First-principles data

hexagonal Co₂La (P6/mmm, #191), (112̄0) surface, 3.9 Å thick film by DFT-HSE06 → computed energy gap 0.0 eV
rhombohedral Rh₄YMgSb₂ (R3̄m, #166), (112̄0) surface, 11.1 Å thick film by DFT (LDA) → computed energy gap 0.0 eV
orthorhombic Rb₄IBr₃F₄ (Amm2, #38) by r²SCAN-L → computed energy gap 2.2 eV
tetragonal Ba₃O₂ (I4₁md, #109) by DFT-HSE06 (remark: doubtful: the gap is so narrow that the bands may be crossed or inverted) → computed energy gap 0.1 eV
Nb2Co2GaSb (I-42d) by r²SCAN+rVV10 → computed energy gap 1.0 eV
orthorhombic Al₆NbTi₅ (Immm, #71), (001) surface, 11.9 Å thick film by DFT-HSE06 → computed energy gap 0.0 eV
orthorhombic MnTlCl₃ (Pnma, #62) by HSE12s → computed energy gap 3.7 eV
rhombohedral Zn₆S₅Se (R3, #146) by WC → computed energy gap 1.8 eV